FeSbO4 (I41md), transition: Néel / r2SCAN disordered spins / Néel temperature in the mean-field approximation from disordered local moments 446 K
CsMn<sub>2</sub>N<sub>2</sub> (I4/mmm), transition: Néel / r2SCAN disordered spins, mean field / Néel temperature in the mean-field approximation from disordered local moments 1357 K
MnRhIr (P4/mmm), transition: Néel / r2SCAN disordered spins / Néel temperature in the mean-field approximation from disordered local moments 1716 K